DFT results

1. indium phosphite (In₂(HPO₃)₃) (P6₃/m, #176): HSE06 computed minimum direct band gap 6.70 eV, computed band-gap energy (incl. SOC) 6.61 eV
2. Ra3Fe2O6 (I4/mmm): r²SCAN+U shifted to the HSE06 gap refractive index perpendicular to the c axis at 589 nm 2.20, refractive index n_c at 589 nm 2.13